Q: What does rev-vdW-DF2 give for the cyclopentadienyl complex [AlCp(N(CH3)2)2] on the (Al,Co)-terminated CoAl(110) facet (remark: this method missed its lab check; the program warned about an electronic state)?
A: The formation energy referenced to the free CpAl(N(CH3)2)2 molecule is -3.45 eV and the E_f (vs. Al(s), CH4(g), NH3(g), H2(g)) is 5.78 eV.

Task: estimate the r2SCAN+rVV10 result for a single C adatom on Ag(111).
Answer: shortest interatomic distance to Ag at the top of the lowest hopping barrier 2.00 Å, hTS of the easiest hop (zero at the clean surface's outermost atom) 0.94 Å, atoms-in-molecules (AIM) charge at the saddle point of the minimum-barrier hop -0.56 e and magnitude of the adatom's Hirshfeld spin moment at the transition state of the lowest-barrier hop 0.00 μ_B

Q: What does DLPNO-CCSD(T)/CBS//B3LYP-D4 plus ωB97M-V/SMD solvation give for the aqueous cleavage of the Si-N bond of SiF3-NH2 (a cluster model of silicon nitride) by HF with H3O⁺ (3 further explicit waters, etchant at 1 mol/L, its parts already together, an alternative to the lowest path found, associative path) (remark: this method missed its lab check; ωB97M-V's Si-N barriers are far below those from measured etch rates)?
A: The overall free-energy barrier ΔG‡ (25 °C, largest climb from the reactants or any earlier minimum) is 64.7 kJ mol⁻¹.

Task: estimate the r2SCAN+rVV10 result for the reaction aniline → NHPh* + H* (by N-H scission) on bare Cu(111) (0.88 nm² cell) (remark: not checked against measurements).
Answer: ΔE, separated reactants → adsorbed products, annealed surface -0.79 eV

Q: What does ωB97M-V//ωB97X-D3(BJ) give for the gas-phase DI process e⁻ + Ru(CO)5 → 2e⁻ + Ru(CO)4⁺ + CO (remark: not checked against measurements; far from the other functionals)?
A: The thermochemical onset at 0 K is 8.42 eV.

Task: estimate the transition-state theory on r2SCAN+rVV10 result for the reaction Hf(NEtMe)4 → Hf(NEtMe)3* + NEtMe* (Hf(NEtMe)4 = tetrakis(ethylmethylamido)hafnium) at a full inhibitor layer of ethanol (bound by EtOH → C2H5O* + ½ H2; 5.7 per nm²) on clean (0001) facet of Ru (cell footprint 1.57 nm², gas pressure set to 10 Pa) (remark: not checked against measurements; an unconfirmed saddle; the inhibitors move aside, over an unknown barrier; with estimated vibrations).
Answer: log10(A / s⁻¹) for the reaction from the adsorbed state at 250 °C 9.7 and log10 of the forward rate constant from the adsorbed state (s⁻¹) at 250 °C -9.7

Q: What does r2SCAN+rVV10//rev-vdW-DF2 give for the reaction Si(CH3)3(N(C(CH3)(NCH3))(CH3))* → Me-amd* + Si(CH3)3* on Ir(111) (Me-amd: N,N'-dimethylacetamidinate) (remark: the same calculation in rev-vdW-DF2 missed its lab check)?
A: The transition-state energy relative to the adsorbed reactant is 0.92 eV and the transition-state level on the energy profile, with the gas-phase reactant as zero is -1.53 eV.

Q: What does ωB97X-D3(BJ) give for the gas-phase silylation Rh(hfac)(CO)2 + SiH4 → Rh(SiH3)(CO)2 + Hhfac (Hhfac: hexafluoroacetylacetone (enol), hfac: hexafluoroacetylacetonate)?
A: The R_Rh–O (reacting bond in reactant 1) is 2.05 Å, the first-reactant Mayer bond order for the Rh–O bond that undergoes reaction is 0.74, the Hirshfeld partial charge on the Rh atom of the first reactant is 0.25 e, the bond distance d(H–Si) (reactant 2, reacting bond) is 1.48 Å and the Mayer bond index for the H-Si bond that reacts in the second reactant is 0.96.

Q: What does HSE06 give for an O atom (bonded to 2 Si at 1.63 to 1.64 Å with an angle of 125°; 3.0 Å from the defect's centre; 2.8 Å into the amorphous SiO2 from the interface) at a Si dangling bond (backed by three C) with added F (charge 0; 0.3 Å into the amorphous SiO2 from the interface) in a stack of SiO2/4H-SiC(1-100) interface (remark: one small model of the interface)?
A: The q_IAO(O) in the ground state is -0.91 e.

Task: estimate the r2SCAN+rVV10 result for the band of the Si-O stretch of OH bonded to Hf and Si (mixed with the motion of the slab's own bonds; one mode per cell) at the reacting site after the step O-HfCl3* + NH3 → O-HfCl2(NH2)* + HCl (earlier: HfCl4 binds at O-H and loses Cl as HCl) on OH-terminated α-cristobalite SiO2(101) with 4.9 single Si-OH groups per nm² (simulation cell of 1.6 nm²) (remark: the product may have lower forms).
Answer: average length of the stretching bonds 1.672 Å, Cartesian IFC between the bonded atoms in the bond direction 19.2 eV/Å² and proportion of the band due to the named motion 69 %

Task: estimate the ωB97M-V//r2SCAN+rVV10 result for the reaction O-H* + ZrCp(NMe2)3 → O-Zr(C5H5)(NMe2)2* + HNMe2 (first ligand exchange) on hydroxylated (0001) surface of α-Al2O3 with a bridging OH density of 15.3 nm⁻² (surface supercell of 1.37 nm²) (remark: r2SCAN+rVV10 missed its lab check on barriers; includes a rearrangement after desorption).
Answer: overall barrier height, largest energy difference between any state and a later, higher one, counting desorption 1.20 eV

Q: What does r2SCAN give for an O atom (bonded to 2 Ga and 1 Zn; 3.39 Å from the defect) at interstitial H (charge +1; as a hydroxyl; nearest metals Ga at 2.4 Å, Ga at 2.5 Å, Zn at 2.9 Å, Zn at 3.1 Å and Ga at 3.2 Å) in a-InGaZnO4 at a low density of 5.24 g/cm³ (remark: such values missed their lab check; a learned potential made the glass)?
A: The C_Q (e²qQ/h) of ¹⁷O is 4.36 MHz and the electric field gradient asymmetry parameter is 0.45.

Q: What does r2SCAN+rVV10 give for P on Ge's site in cristobalite-like GeSe2 (space group I-42d)?
A: The phosphorus Bader net charge at a total defect charge of +1 is 0.51 e and the phosphorus Bader net charge at a total defect charge of -1 is 0.41 e.

Task: estimate the HSE06-D3(BJ)//r2SCAN+rVV10 result for the reaction Hf(acac)* + 3 F* → Hf vacancy + HfF3(acac)(g) at a top Hf atom (originally bonded to 6 F) on glassy HfF4 (cell area 1.39 nm²) (remark: not checked against measurements; one site of one small amorphous model).
Answer: energy to desorb the etch product 3.42 eV

Q: What does B2GP-PLYP-D3(BJ)//ωB97X-D3(BJ) give for the gas-phase ion-pair formation e⁻ + GaH3(NMe3) → GaH3⁻ + NMe3⁺ + e⁻ (remark: not checked against measurements)?
A: The thermochemical onset at 0 K is 8.62 eV.

Task: estimate the PBE0-D3(BJ)//ωB97X-D3(BJ) result for the gas-phase dissociation SiCl3(dmae) → SiCl2(dmae) + Cl (dmae: 2-dimethylaminoethoxo) (remark: not checked against measurements).
Answer: bond dissociation energy (BDE) at 0 K 4.38 eV

Task: estimate the r2SCAN result for an In atom (bonded to 5 O; 3.79 Å from the defect) at interstitial H (charge +1; as a hydroxyl; nearest metals In at 2.6 Å, In at 2.6 Å, In at 2.7 Å, In at 3.2 Å and In at 3.5 Å) in non-crystalline In–Ga–Zn oxide with [In]:[Ga]:[Zn] = 4:1:1 (remark: not checked against measurements; a learned potential made the glass; the structure isn't a minimum in HSE06; without the cell's charged background, about 0.2 eV higher per unit of positive charge; with the core hole its sign may differ).
Answer: In 1s binding energy shift without final-state effects, relative to the In average in the defect-free film 0.20 eV and initial-state In 1s core-level shift (CLS) from the same atom's binding energy in the pristine structure 0.03 eV

Q: What does r2SCAN+rVV10 give for H2/Ti(0001), clean surface (molecular adsorption, coverage 0.84 nm⁻²) (remark: the slab's magnetism is unchecked; the slab's magnetism is probably much exaggerated; at best metastable, as a reacted form is lower in r2SCAN+rVV10)?
A: The substrate deformation energy E_def,sub is 0.04 eV, the ΔE_def of the adsorbate is 0.18 eV, the interaction energy between the deformed adsorbate and the deformed surface is -0.39 eV, the Ec^nl contribution to E_ads is -0.06 eV, the ΔZPVE upon adsorption is 0.06 eV and the maximum adsorbate vibrational wavenumber (harmonic approximation) is 2623 cm⁻¹.

Task: estimate the rev-vdW-DF2 on r2SCAN+rVV10 geometries result for one He atom in amorphous ZrO2 (at one cell's bottleneck, in a ring of 4 Zr and 4 O atoms, centred 1.54 Å from the nearest atom of the undisturbed glass, closest contact He to O 1.93 Å) (remark: not checked against measurements; a learned potential made the glass; bonds of the glass change).
Answer: activation energy for permeation, from the gas phase to the top of the easiest path through the glass 2.35 eV and migration energy Em (deepest site to the peak of the lowest-barrier path across the glass) 2.12 eV

Task: estimate the harmonic transition-state theory on optB88-vdW//rev-vdW-DF2 result for the reaction MoO2F2* + BH2* → MoO2F* + BH2F* on Mo(110) (remark: the same calculation in rev-vdW-DF2 missed its lab check on barriers; the saddle is only one stage's, and another may be higher; DFT didn't follow the whole path).
Answer: log₁₀(k1/s⁻¹), forward step, per site with θ = 1 for each adsorbed reactant, T = 200 °C 4.3, log₁₀(k1/s⁻¹), forward step, per site with θ = 1 for each adsorbed reactant, T = 300 °C 5.7, log₁₀(k1/s⁻¹), forward step, per site with θ = 1 for each adsorbed reactant, T = 400 °C 6.7 and 300 °C reverse rate constant per site at unit coverages, log10(k/s⁻¹) 6.0

Task: estimate the HSE06-D3(BJ)//r2SCAN+rVV10 result for the reaction [C2H5O]* + MoO2Cl2 → Cl* + [C2H5O]MoO2Cl at a full inhibitor layer of ethanol (bound by EtOH + OH* → C2H5O* + H2O; 5.9 per nm²) on amorphous HfO2 surface with an OH density of 6.7 nm⁻² (supercell area of 1.19 nm²) (remark: not checked against measurements; in the adsorbed product the ligand only bridges to the surface; one patch of a glass that a learned potential made).
Answer: reaction energy from the separated reactants to the adsorbed products -0.49 eV

Task: estimate the one-shot HSE06 on r2SCAN+rVV10 orbitals and geometries result for a freestanding (111)-oriented monoclinic Hf0.5Zr0.5O2 (P21/c) thin film with a thickness of 5 cation layers (6 H2O adsorbed on each side of the slab per 49 Å² cell, alternating Hf and Zr cation planes) (remark: not checked against measurements).
Answer: energy with respect to the bulk monoclinic (P21/c) phase and isolated H2O at 0 K -133.3 meV per cation

Task: estimate the HSE06 result for C15 SrPt2 (crystal structure from r2SCAN).
Answer: ⟨vF⟩ 5.58 ×10⁵ m/s

Q: What does PBEsol give for rutile TiO2 with 2 Al for Ti and 1 O vacancy in 16 formula units (lowest arrangement found, (100) film at +2% biaxial strain, space group P1, the ideal rutile cell's axes) (remark: the same calculation in PBEsol on the r2SCAN+rVV10 structure missed its lab check; the rutile cell can't hold a distortion that may lower it)?
A: The optical dielectric constant along the a axis is 6.02, the ε^∞_bb is 6.26 and the ε∞ (E ∥ c) is 7.30.

Q: What does HSE06 give for In+Nb co-substituted ZrO2 with the tetragonal P42/nmc structure (cation-site fractions: 6.25% In, 6.25% Nb) (zero external stress, random alloy modelled by one Zr28In2Nb2O64 SQS) (remark: the same calculation in r2SCAN+rVV10 missed its lab check)?
A: The average low-frequency dielectric constant at constant strain is 62.1, the smallest principal component of the clamped static dielectric tensor is 18.5, the intermediate principal value of the clamped static dielectric tensor is 78.4 and the highest principal component of the static clamped-strain permittivity is 89.4.

Q: What does HSE06-D3//r2SCAN+rVV10 give for Si2H6 adsorbed on bare anatase TiO2(101) (coverage 0.86 per nm², intact) (remark: not checked against measurements; at best metastable, as a reacted form is lower in r2SCAN+rVV10)?
A: The adsorption energy (negative if bound) is -0.73 eV.

Q: What does PBEsol give for wurtzite-structure AlN containing 16.7 at.% magnesium and 16.7 at.% zirconium relative to total cations ((0001)-oriented film at +2% biaxial strain, single Al32Mg8Zr8N48 special quasirandom structure, monodomain) (remark: not checked against measurements)?
A: The piezoelectric stress constant e33 is 3.26 C/m2, the piezoelectric stress constant e31 is -0.68 C/m2, the piezoelectric stress constant e15 is -0.18 C/m2 and the e31,f is -3.11 C/m2.

Q: What does transition-state theory on r2SCAN on r2SCAN+rVV10 geometries give for one H2O molecule in amorphous carbon-doped silicon oxide (SiCOH) with a methyl/Si molar ratio of two thirds (represented by Si27C18O45H54) (remark: not checked against measurements; the glass is a bond-switching model; may hold only below about 10^5 Pa; uncertain by an order of magnitude or more; a real film may be far more permeable; in some cells a lower path may be missing, or the top is approximate, as no saddle converged)?
A: The log10 P (P in mol m⁻¹ s⁻¹ Pa⁻¹, dilute gas, 25 °C, median of 5 cells) is -15.7.

Task: estimate the rev-vdW-DF2//r2SCAN+rVV10 result for HfCl4 adsorbed on a full inhibitor layer of ethanethiol (bound by EtSH → C2H5S* + ½ H2; 6.1 per nm²) on clean (110) facet of W (supercell area of 1.48 nm²) (remark: not checked against measurements).
Answer: non-dissociative adsorption energy (negative if bound) -0.26 eV

Q: What does r2SCAN give for Ir vacancy in IrAl (space group Pm-3m) (remark: this method missed its lab check on diffusion in compounds)?
A: The Em is 4.75 eV.

Task: estimate the HSE06 + Boltzmann transport with a constant mean free path result for LiIn (space group Fd-3m) (r2SCAN structure) (remark: the same calculation in r2SCAN missed its lab check; the lattice has imaginary phonons at 295 K in one or more functionals; the mean Hall coefficient's sign depends on the scattering that is assumed).
Answer: normal Hall coefficient at 295 K (low field, negative for n-type conduction) -0.666 ×10⁻¹⁰ m³/C

Q: What does r2SCAN+rVV10 give for atomic F adsorbed on bare bixbyite In2O3(111) (coverage of 0.56 nm⁻²)?
A: The net atoms-in-molecules (Bader) charge on the adsorbate is -0.79 e, the vacuum level shift upon adsorption is 0.09 eV and the adsorbate magnetic moment, Hirshfeld spin analysis, magnitude is 0.00 μ_B.